Calculations on CsLiSe (P4/nmm) with r²SCAN yield a frequency of the highest optical mode at Γ in the computed cell of 347.5 cm^-1.